Computed values

trigonal Al3ScO6 in P-3m1, trigonal
functional: GGA-PBEsol
volume: 10 Å³/atom

trigonal NbHfCN in P3m1, trigonal, keeping the HfZrCN lattice
functional: GGA-PBE
density of states within about 0.2 eV of the Fermi level: 0.179 states/eV per atom
mean Fermi velocity: 4.347 10⁵ m/s
Drude plasma energy (mean over directions): 2.939 eV
Drude plasma energy (in the basal plane): 2.427 eV
Drude plasma energy (along c): 3.759 eV
resistivity times mean free path, ρλ (mean over directions): 30.07 10⁻¹⁶ Ω m²